Q: What does r2SCAN give for monoclinic SrZrSbAsO₈ [Cm, No. 8]?
A: The formation energy is -2.3 eV/atom.

Task: estimate the PET-OMat-S (machine-learned potential) result for GaAsS4 [I-4].
Answer: formation energy -0.3 eV/atom

Task: estimate the PBEsol result for SnHg5S6 [P2/m].
Answer: formation energy -0.2 eV/atom

Q: What does HSE06 give for tetragonal Sc₈AsP₃Sb₄ [I4/mmm, No. 139] (remark: doubtful: it includes the strain energy of another functional's geometry)?
A: The formation energy is -1.3 eV/atom.

Q: What does r2SCAN+rVV10 give for trigonal Co₆NiTa₂V₂ [P3m1, No. 156]?
A: The formation energy is 0.0 eV/atom.

Q: What does r2SCAN give for triclinic C₉H₇As₃ [P1̄, No. 2] (remark: doubtful: it includes the strain energy of another functional's geometry)?
A: The formation energy is 0.3 eV/atom.

Q: What does optB88-vdW give for rhombohedral TiRu₄NiAl₂ [R3̄m, No. 166] (remark: doubtful: it includes the strain energy of another functional's geometry)?
A: The formation energy is -0.5 eV/atom.

Q: What does WC give for tetragonal Ba₂MgHgAs₄ [I4̄m2, No. 119] (remark: doubtful: it includes the strain energy of another functional's geometry)?
A: The formation energy is -0.8 eV/atom.

Experiment gives GeO2 (phase not stated) a formation enthalpy of -580 kJ/mol, or -2.004 eV/atom (298 K).
Q: What does PBEsol give for GeO2 [C2/m]?
A: The formation energy is -1.8 eV/atom.

Task: estimate the SCAN result for triclinic TiAgBr₆ [P1̄, No. 2] (remark: doubtful: it includes the strain energy of another functional's geometry).
Answer: formation energy -1.0 eV/atom

Task: estimate the LAK result for Zr4GaCdC2 [P-6m2] (remark: doubtful: it includes the strain energy of another functional's geometry).
Answer: formation energy -0.7 eV/atom

Q: What does LDA give for monoclinic Zr₂OsSi₂ [C2/m, No. 12] (remark: doubtful: it includes the strain energy of another functional's geometry)?
A: The formation energy is -0.9 eV/atom.